First-principles data

* L10 IrTi, (101) surface plane: RPBE adsorption energy of H by RPBE -0.57 eV, adsorption energy of OH by RPBE -1.16 eV, adsorption energy of H less that of OH by RPBE 0.59 eV
* Zn7Be8PdS16 (space group P1): DFT-r2SCAN density 3.50 g/cm³, energy above competing phases 100 meV/atom, cohesive energy 3.83 eV/atom
* rhodium molybdenum oxide Rh2MoO6 (space group P42/mnm): r2SCAN+rVV10 density 6.90 g/cm³, energy above competing phases -19 meV/atom, cohesive energy 5.33 eV/atom, states at Fermi level 0.27 per eV per atom
* palladium nitride Pd8N (space group Fm-3m): DFT-r2SCAN volume 14.2 Å³ per atom
* Ba3SrRu2O9 (space group C2/c), (001) surface: DFT-r2SCAN (remark: may be polar) surface energy 1.13 J/m²
* barium iron niobium oxide Ba3FeNb2O9 (space group P-3m1), (0001) surface plane: DFT-r2SCAN surface energy 0.87 J/m²
* cubic O3PbTi: DFT-r2SCAN distance from the electrons' edge to the other spin's 0.00 eV, electrons' distance to the next band at their edge 0.00 eV, holes' least distance to the next band, among the states near their edge 1.03 eV, hole mass in the lightest direction 0.48 mₑ, hole mass in the heaviest direction 0.48 mₑ, distance from the holes' edge to the other spin's 0.00 eV
* calcium indium sulfide Ca2In2S5 (space group P-3m1): r2SCAN+rVV10 density 3.48 g/cm³, energy above competing phases 40 meV/atom, cohesive energy 4.28 eV/atom
* Ge4Se9 (space group Pca21): r2SCAN+rVV10, without spin-orbit coupling, over all directions electron effective mass 0.87 electron masses
* tetragonal spinel Cr2CuO4: r2SCAN+U formation energy -1.92 eV per atom; vs measured: formation enthalpy = -1293 kJ/mol (298 K)
* ordered InSb0.5P0.5 (space group I-42d), (211) surface plane: DFT-r2SCAN surface energy 0.62 J/m²
* RbCrF6 (space group R-3), (11-20) surface: r2SCAN+rVV10 semilocal electron affinity 7.56 eV, semilocal ionisation energy 8.22 eV
* B4O8Th (space group C2/c): DFT-HSE06 formation energy -2.86 eV per atom
* BaBiCaGdO6 (space group P-1), (001) surface plane: DFT-r2SCAN surface energy 0.95 J/m²
* lanthanum titanium nitride La2TiN3 (space group C2/c): DFT-r2SCAN shear modulus 59 GPa, Young's modulus 154 GPa
* sodium tantalum nitride NaTa3N5 (space group Cmcm): r2SCAN, harmonic lowest optical phonon at Γ (negative if imaginary) by r2SCAN -62 cm⁻¹, highest phonon at Γ without the LO shift by r2SCAN 805 cm⁻¹, lowest phonon among the waves that double the cell (negative if imaginary) by r2SCAN -96 cm⁻¹, most imaginary phonon (negative, or 0 if there is none) by r2SCAN -96 cm⁻¹, top of the phonon spectrum by r2SCAN 848 cm⁻¹